DFT results

According to DFT-PBE, the (11-20) surface of CoNi2Si6 (space group P-3m1) (7.6 Å film) has a work function of 4.9 eV.

In the lab, the (111) surface of Ag (Fm-3m) shows a work function of 4.46 eV (single crystal, (111) face). At the DFT-PBEsol level, 3C-Ag(111) surface (9.6 Å thick layer) shows a work function of 4.6 eV.

According to DFT (LDA), a (110) film of Al (thickness of about 10 Å, with substitution of the outermost Al by Ni) has a work function of 4.6 eV.

Measurements on NbN (phase not stated) find a work function of 3.92 eV. At the DFT-PBE level, WC-type NbN(11-20) surface (7.4 Å thick layer) shows a work function of 4.0 eV.

In experiments on LiCoO2 (R-3m), the work function is 4.36 eV (p-type). At the DFT-PBEsol level, O2-LiCoO2(11-20) surface (4.2 Å thick layer) shows a work function of 4.6 eV.

At the DFT-r2SCAN level, trigonal PtSb2(10-10) surface (space group P-3m1, #164) (10.4 Å thick layer) shows a work function of 4.6 eV.

According to vdW-DF-cx, a sheet of VNbSe4 (space group P2/m) (2 layers) has a work function of 5.1 eV.

According to vdW-DF2, orthorhombic Ni2GaAs(100) surface (space group Pmn21, #31) (10.4 Å thick layer) has a work function of 4.7 eV.